Calculated properties

amorphous Al2O3 with an amorphous ZrO2 overlayer, Zr atom (bonded to 7 O at 2.08 to 2.40 Å; 6.0 Å into the amorphous ZrO2 from the interface) in a stack; r2SCAN ΔSCF on HSE06 geometries (remark: atoms' shifts narrowly missed their lab check; one small model of the interface); Zr 3d chemical shift from the average binding energy in the bulk-like region of the amorphous ZrO2 -0.05 eV
monoclinic zirconium dioxide (P2_1/c, monoclinic), H(i)-N(O), charge +2, on the O site with 3 Zr at 2.05 to 2.16 Å, atom: Zr with 6 O at 2.10 to 2.23 Å and 1 N at 2.30 Å, 2.3 Å from the defect; PBEsol ΔSCF on r2SCAN geometries (remark: such values missed their lab check, which had only other elements); binding-energy shift of the Zr 3d photoemission peak from its position in the defect-free material 0.28 eV
orthorhombic Hf0.5Zr0.5O2(100) on amorphous SiO2, Zr atom (bonded to 6 O at 2.06 to 2.33 Å; 2.3 Å from the defect's centre; 0.9 Å into the orthorhombic Hf0.5Zr0.5O2 from the interface) at an O vacancy (charge -2; 0.3 Å into the orthorhombic Hf0.5Zr0.5O2 from the interface) in a stack; PBEsol ΔSCF on HSE06 geometries (remark: atoms' shifts narrowly missed their lab check; one small model of the interface; the alloy is an ordered stand-in); defect-induced shift in the Zr 3d binding energy of the same atom -1.77 eV; initial-state component of the Zr 3d CLS vs. the same atom in the defect-free cell -1.03 eV; screening part of the defect-induced Zr 3d core-level shift (same atom, with vs. without the defect) -0.74 eV
(001)-oriented monoclinic ZrO2 on amorphous SiO2, Zr atom (bonded to 5 O at 1.88 to 2.22 Å; 1.3 Å into the monoclinic ZrO2 from the interface) in a stack; PBEsol ΔSCF on HSE06 geometries (remark: atoms' shifts narrowly missed their lab check; one small model of the interface); Zr 3d XPS chemical shift from the mean line in the interior of the monoclinic ZrO2 layer -0.08 eV; initial-state part of the Zr 3d shift (relative to the mean line inside the monoclinic ZrO2) -0.27 eV; final-state (screening) part of the Zr 3d shift (relative to the mean line inside the monoclinic ZrO2) 0.19 eV
amorphous ZrO2 sandwiched between TiN(001) electrodes with 5.2 additional O atoms/nm², Zr atom (bonded to 7 O at 2.07 to 2.32 Å; 3.7 Å into the amorphous ZrO2 from the electrode's outer plane) in a stack; r2SCAN ΔSCF (remark: atoms' shifts narrowly missed their lab check; one small model of the interface; the shift's zero is unsure by a few tenths of an eV); Zr 3d BE shift (reference: mean peak position in amorphous ZrO2, 3–5.5 Å from the metal) -0.05 eV
HZO (Pc, monoclinic), N(O) defect, polar orthorhombic phase, Hf and Zr in alternate (001) planes, charge -1, on the O site with 2 Hf at 2.12 to 2.24 Å and 2 Zr at 2.15 to 2.26 Å, atom: Zr with 6 O at 2.08 to 2.29 Å and 1 N at 2.10 Å, 2.1 Å from the defect; PBEsol ΔSCF on r2SCAN geometries (remark: such values missed their lab check, which had only other elements); binding-energy shift of the Zr 3d photoemission peak from its position in the defect-free material -0.66 eV
Si(001)/SiO2/Hf0.5Zr0.5O2 stack, Zr atom (bonded to 7 O at 1.96 to 2.42 Å; 0.3 Å into the amorphous SiO2 from the SiO2/Hf0.5Zr0.5O2 interface nearest the channel's lower face) in a stack; HSE06 ΔSCF (remark: atoms' shifts narrowly missed their lab check; one small model of the interface; a final state kept from drawing electrons into an empty level; includes this model's interface dipole); Zr 3d chemical shift from the average binding energy in the bulk-like region of the amorphous Hf0.5Zr0.5O2 0.05 eV